* cubic La2AuGe in Fm-3m: r²SCAN formation energy -0.83 eV/atom
* rhombohedral LaFe2Si in R3m: r²SCAN (remark: doubtful: it includes the strain energy of another functional's geometry) formation energy -0.22 eV/atom
* tetragonal silver tetrabromomercurate(II) (Ag2HgBr4) in I-42m: PBEsol formation energy -0.47 eV/atom
* monoclinic Ca3SnPb2Hg3O6Cl6 in Cm: HSE06 formation energy -1.57 eV/atom
* orthorhombic SrCaMgAsSb in Cmc21: vdW-DF3-opt2 (remark: doubtful: it includes the strain energy of another functional's geometry) formation energy -1.06 eV/atom
* orthorhombic Cd2GeAs4 in Pnma: r²SCAN+rVV10 formation energy -0.13 eV/atom
* TiRhCu in I4mm: r²SCAN formation energy -0.52 eV/atom
* CdHg2STe2 in Cmc21: PET-OMat-S (machine-learned potential) formation energy -0.27 eV/atom
* tetragonal VSiTe in P4/nmm, nanosheet, 1 layer: r²SCAN (remark: doubtful: it includes the strain energy of another functional's geometry) formation energy -0.33 eV/atom
* tetragonal SrRhAuGa2 in P4/nmm: PBEsol formation energy -0.65 eV/atom
* V-phase Sc2AlSi2: SevenNet-l3i5 (machine-learned potential) formation energy -0.72 eV/atom
* monoclinic Y4In2O9 in Cm: r²SCAN formation energy -3.16 eV/atom
* tetragonal Y4ScSb5 in I4/m: r²SCAN formation energy -1.35 eV/atom
* tetragonal LaRh2P2 in I4/mmm: r²SCAN+SOC (remark: doubtful: it includes the strain energy of another functional's geometry) formation energy -1.23 eV/atom
* Na3Ca2BiO6 in Fddd: r²SCAN formation energy -2.16 eV/atom
* orthorhombic LaCuIn2 in Cmcm: r²SCAN formation energy -0.46 eV/atom
* trigonal Ta2NbCN2 in P3m1: OFR2 (remark: doubtful: it includes the strain energy of another functional's geometry) formation energy -1.06 eV/atom
* hexagonal LaNi2Ga in P63/mmc: PBEsol formation energy -0.51 eV/atom
* tetragonal Co2NiAl5 in I4mm: PBEsol formation energy -0.41 eV/atom
* In4NPAs2 in Pmm2: HSE06 (remark: doubtful: it includes the strain energy of another functional's geometry) formation energy -0.14 eV/atom
* monoclinic Ba3STeSe in P2/m: r²SCAN formation energy -2.28 eV/atom
* orthorhombic Ag2Cu7 in Immm: PET-OMat-S (machine-learned potential) formation energy 0.05 eV/atom
* orthorhombic NbPtSi in Pnma: PBEsol formation energy -0.87 eV/atom
* rhombohedral Sr3CaN2H2 in R-3m: PBEsol formation energy -0.75 eV/atom
* Al2In2NPAs2 in Pmm2: HSE06 (remark: doubtful: it includes the strain energy of another functional's geometry) formation energy -0.36 eV/atom
* orthorhombic Ir6SnGe2B6 in Fmmm: PBEsol formation energy -0.13 eV/atom
* tetragonal AgCuZn2 in I-4m2: PET-MAD-S 1.6 (machine-learned potential) formation energy -0.04 eV/atom
* VCl3 in P-31m, sheet, 1 layer: rVV10 formation energy -1.40 eV/atom
* Ta3W5 in R32: RPA@r²SCAN formation energy 0.07 eV/atom
* ZnAl in P4/nmm: PBEsol formation energy 0.01 eV/atom
* monoclinic Cs2Ge3Te5 in C2/m: PET-OMat-S+D3(BJ) (machine-learned potential) formation energy -0.41 eV/atom
* monoclinic MoWPt4Si6 in Pm: MACE-MPA-0 (machine-learned potential) formation energy -0.56 eV/atom